Compound, Symmetry, System, Functional, Remark, Net spin moment of the cell [μB], Largest spin moment on one atom [μB]
Cd6Se5Te, "P3m1, no. 156", "In substituting for Cd (In_Cd) (site 3 of 6), 1 out of 18", r2SCAN+D3(BJ)-ATM, "doubtful: the moment doesn't fit the electron count, so bands are partly filled on this k-mesh", 0.563, 0.104
ordered Si0.0625Ge0.9375, "P3m1, no. 156", "neutral vacant Ge site (Va_Ge) (site 12 of 15), periodic cell with 48 atoms", AM05, "doubtful: the moment doesn't fit the electron count, so bands are partly filled on this k-mesh", 0.500, 0.070
BP, R3m, "C substituting for P, 1 in 25", GGA-PBEsol, doubtful, 0.000, 0.000
CaCN2, "R-3m, no. 166", "neutral vacant C site (Va_C), periodic cell with 52 atoms", r²SCAN, -, 2, 0.355